Calculated properties

Within DFT (PBEsol), Zr-site Hf (site 2 of 3) in Zr3Ta4C7 [Cm] (1 out of 9) is found to have a density of states within about 0.4 eV of the Fermi energy of 0.272 states/eV per atom.
Within r2SCAN+SOC, Fe-site Co (site 4 of 6) in MnFe6Pt3Ni4 [P4mm] (16.7% Co doping) is found to have a density of states within about 0.4 eV of the Fermi energy of 0.717 states/eV per atom, a total magnetic moment per cell of 24.9 μ_B, a maximum site-projected spin moment of 3.687 μ_B and a magnitude of the largest atomic orbital magnetic moment of 0.078 μ_B.
VNi [Cmmm] was studied in r2SCAN meta-GGA, where its density of states within about 0.4 eV of the Fermi energy equals 1.195 states/eV per atom.
Mo-site Lu (site 1 of 2) in molybdenum mononitride (MoN) [P63/mmc] (25% Lu doping) was studied in OFR2 (remark: doubtful: the average over energy may be far from the value at the Fermi level itself, and can even change the other way), where its density of states within about 0.4 eV of the Fermi energy equals 0.348 states/eV per atom.